Computed values

Hg₂PbF₈ (I-42m, tetragonal) / r2SCAN meta-GGA / hole mass (in the ab plane): 3.5 m_e / hole mass (along c): 1.6 m_e